At the r2SCAN+rVV10 level, Li/Ti co-doped rocksalt GaN with 2.08% Li and 4.17% Ti on the cation sites (zero stress, one Ga45Ti2LiN48 special quasirandom structure (SQS)) shows a volume per cation site of 18.70 Å³.
At the r2SCAN+rVV10 level, polar orthorhombic (Pca21) HfO2 with Er on 6.25% of the cation sites and compensating vacancies on 1.56% of the O sites ((001) film at 0% biaxial strain, one quasi-random Hf30Er2O63 cell, lowest unconstrained path found for polarization reversal in 32 formula units) (remark: 4f levels left out) shows a volume per cation site (at the transition state) of 33.55 Å³ and a calculated band gap (at the transition state) of 4.1 eV.
According to r2SCAN+rVV10, polar orthorhombic (Pca21) Hf0.75Zr0.25O2 with Ca on 3.12% of the cation sites and compensating vacancies on 1.56% of the O sites (stress-free, one quasi-random Hf23Zr8CaO63 cell) has a volume per cation site of 33.47 Å³ and a mean polar displacement of the anions from their fluorite sites of 0.277 Å.
According to r2SCAN+rVV10, the polar Pca2₁ phase of HfO2 with 3.12 cat.% Al and 3.12 cat.% P (zero external stress, single Hf30AlPO64 SQS cell, concerted ferroelectric switching via tetragonal geometry) (remark: a more distorted form of the stress-free polar phase is lower; the tetragonal structure is distorted) has a volume per cation site (at the transition state) of 33.18 Å³ and a calculated band gap (at the transition state) of 4.3 eV.
At the r2SCAN+rVV10 level, wz-Al0.75Sc0.25N:Ca,Si with 4.17% Ca and 4.17% Si as percentages of all cation sites (zero stress, single Al32Sc12Si2Ca2N48 SQS, homogeneous polarization switching via the nonpolar h-BN-like phase) shows a volume per cation site (at the transition state) of 21.74 Å³, a c/a ratio (at the transition state) of 1.281 and a calculated band gap (at the transition state) of 2.3 eV.
According to r2SCAN+rVV10, polar Pca2₁ ZrO2 containing Nd on 6.25% of cation sites together with compensating O-site vacancies on 1.56% of O sites ((111) thin film, 0% epitaxial strain, one Zr30Nd2O63 SQS supercell, lowest unconstrained path found for ferroelectric switching of 32 f.u.) (remark: 4f levels left out) has a volume per cation site (at the transition state) of 34.40 Å³ and a calculated band gap (at the transition state) of 4.0 eV.
At the r2SCAN+rVV10 level, the polar Pca2₁ phase of ZrO2 with 3.12 cat.% Al and 3.12 cat.% V (unstressed, a single quasi-random Zr30AlVO64 supercell, uniform P reversal in which polar and spacer layers trade places) shows a volume per cation site (at the transition state) of 33.80 Å³ and a calculated band gap (at the transition state) of 2.4 eV.
At the r2SCAN+rVV10 level, the polar Pca2₁ phase of ZrO2 with 3.12 cat.% Mg and 3.12 cat.% W (zero external stress, single Zr30MgWO64 SQS cell, concerted ferroelectric switching via tetragonal geometry) shows a volume per cation site (at the transition state) of 33.90 Å³ and a calculated band gap (at the transition state) of 3.1 eV.
At the r2SCAN+rVV10 level, polar orthorhombic (Pca21) Hf0.5Zr0.5O2 with Gd on 12.5% of the cation sites and compensating vacancies on 3.12% of the O sites ((111) film at +2% biaxial strain, one quasi-random Hf14Zr14Gd4O62 cell, uniform polarization reversal with oxygen crossing the cation planes, through Pbcm) (remark: the polar phase is strongly distorted; 4f levels left out) shows a volume per cation site (at the transition state) of 34.65 Å³ and a calculated band gap (at the transition state) of 3.7 eV.
According to r2SCAN+rVV10, layered hexagonal (held flat) AlN with C on 2.08% of the anion sites and O on 2.08% of the anion sites (Al48CN46O periodic cell, no epitaxial constraint, relaxed lattice) has a volume per cation site of 19.45 Å³ and a c/a ratio of 1.264.
According to r2SCAN+rVV10, polar orthorhombic HfO2 (No. 29) with 3.12% of the anions replaced by N and 1.56% of the O sites vacant to balance charge ((001) film at 0% biaxial strain, Hf32O61N2 cell, lowest unconstrained path found for polarization reversal in 32 formula units) has a volume per cation site (at the transition state) of 33.24 Å³ and a calculated band gap (at the transition state) of 3.9 eV.
At the r2SCAN+rVV10 level, Ce-doped layered hexagonal ZnO with charge-compensating cation vacancies (Ce on 4.17%, vacancies on 4.17% of cation sites), layers held flat (zero stress, one Zn44Ce2O48 special quasirandom structure (SQS)) shows a volume per cation site of 22.59 Å³ and a c/a ratio of 1.299.